Calculated properties

intermetallic La2Cd7In2Bi9 (space group Cm, no. 8) was studied in r2SCAN meta-GGA, where its calculated band gap E_g equals 0.0 eV.

NaB5C (space group P4mm, no. 99) was studied in DFT (PBE), where its formation energy equals -0.1 eV/atom.

Within r2SCAN+rVV10, Ta6C3S (space group R-3m, no. 166) is found to have a volumetric mass density of 13.50 g/cm3, a cohesion energy of 8.41 eV/atom and a N(E_F) of 0.276 per eV per atom.

ScPt2B (scandium platinum boride) (space group P6_222, no. 180) was studied in DFT (PBE), where its net magnetic moment μ equals 0.0 μB per atom.

Within DFT (PBE), Fe2VSi (space group Fm-3m) (no spin) is found to have a modulus of rigidity of 67 GPa and a Young's modulus of 184 GPa.

Within r2SCAN meta-GGA, intermetallic LiLaMgAu (space group F-43m, no. 216) is found to have a volumetric mass density of 6.68 g/cm3, an E_compound − E_competing phases of 83 meV atom⁻¹, a cohesion energy of 3.11 eV/atom and a N(E_F) of 0.71 per eV per atom.

NaBiMgIrO6 (space group R3, no. 146) was studied in r2SCAN meta-GGA, where its average volume per atom equals 12 A^3/atom.

ilmenite-type NaNbO3 was studied in r2SCAN+rVV10, where its formation energy equals -2.8 eV/atom. Experimentally, NaNbO3 (orthorhombic, Pbcm) has a formation enthalpy of -1287 kJ/mol, or -2.668 eV/atom (298 K).

Th2SnN2Br (space group P4/nmm, no. 129) (non-spin-polarized) was studied in r2SCAN meta-GGA, where its bulk modulus B_0 equals 46 GPa.

Within HSE06 hybrid DFT, AsF3 (space group Pna21) is found to have a calculated band gap E_g of 6.8 eV.

Within a learned potential (on structures that it relaxed and DFT didn't), Mg3TeSe2 (space group Imm2) (ion: Mg, by: vacancy, directions: 1) is found to have an activation energy for magnesium migration by the vacancy mechanism along the most favourable path, from a machine-learned interatomic potential of 0.71 eV.

Within r2SCAN meta-GGA, BePt(CN)2 (space group R3m, no. 160) is found to have an average volume per atom of 11 A^3/atom.

Within r2SCAN meta-GGA, Na5Fe4O8 (sodium iron oxide) (space group P1, no. 1) is found to have a net magnetic moment μ of 0.1 μB per atom.

Within DFT (PBE), ilmenite NiTiO3 (space group R-3) is found to have a formation energy of -2.1 eV/atom. Measurements on it find a formation enthalpy of -1201 kJ/mol (298 K).

Cs2KMgCl5 (cesium potassium magnesium chloride) (space group Pmm2, no. 25) was studied in r2SCAN+rVV10, where its volumetric mass density equals 2.95 g/cm3, its E_compound − E_competing phases equals 38 meV atom⁻¹ and its cohesion energy equals 3.50 eV/atom.

Within r2SCAN meta-GGA, CeOs2Si2 (cerium osmium silicide) (space group I4/mmm, no. 139) (non-spin-polarized) is found to have an average volume per atom of 17 A^3/atom.